First-principles data

Valence-band holes in Ca2Ba2Sb2O (I4/mmm, tetragonal) was studied in r²SCAN + SOC (remark: The undoped crystal's own electrons and holes change the coefficient by 10 μV/K or more up to 10¹⁸ per cm³ at 600 K and up to 10¹⁹ at 900 K, and the second set's often at heavier doping and lower temperature too. Those values hang on the gap, and on giving electrons and holes the same relaxation time. r2SCAN usually makes a gap too narrow. HSE06 gives these bands a gap of 0.72 eV), where its peak relaxation-time-normalized power factor at 300 K equals 3.8 ×10¹⁰ W/(m K² s), its peak relaxation-time-normalized power factor at 600 K equals 8.9 ×10¹⁰ W/(m K² s) and its peak relaxation-time-normalized power factor at 900 K equals 14 ×10¹⁰ W/(m K² s).
Within HSE06 + SOC, electrons in Rb2Se3 (Cmc21) is found to have a Seebeck coefficient at 600 K and a carrier concentration of 1e+18 cm⁻³ of -556 μV/K, a Seebeck coefficient at 600 K and a carrier concentration of 1e+19 cm⁻³ of -359 μV/K, a Seebeck coefficient at 600 K and a carrier concentration of 1e+20 cm⁻³ of -174 μV/K and a Seebeck coefficient at 600 K and a carrier concentration of 1e+21 cm⁻³ of -37 μV/K.
Within r²SCAN+rVV10 and r²SCAN, Ca2Sr2SbAsO (I4mm, tetragonal) is found to have a Raman shift Δν̃ of the most intense peak of 128 cm-1, an area fraction of the most intense Raman line in per cent of 42, a scattering efficiency of the strongest Raman line of 250 ×10⁻⁹ per cm per sr, a total Raman efficiency S_tot of 610 ×10⁻⁹ per cm per sr and an average electronic dielectric constant of 7.08.
ordered Mg0.25Zn0.75Te (I-42m, tetragonal) was studied in r²SCAN + SOC, where its electrical conductivity per relaxation time σ/τ of the undoped material at 900 K equals 6.7e-05 ×10¹⁸ per Ω m s.